Computed values

We ran r2SCAN+rVV10 on H incorporated on the O sublattice (3-fold site) in FO<sub>3</sub>SeY [No. 14] (1 in every 12 substituted) (remark: doubtful: the result may have an error that comes from the set-up or the analysis) and found that its maximum spin magnetic moment on a single atom is 0.188 μB.